Computed values

At the r2SCAN meta-GGA level, the (02-21) face of Hf2NiAl3 (R-3m, No. 166) shows a non-dissociative CO adsorption energy with the r2SCAN functional of -2.36 eV.
According to r2SCAN meta-GGA, the (110) surface of Mn3Fe (Pmmm) has a non-dissociative CO adsorption energy with the r2SCAN functional of -1.59 eV.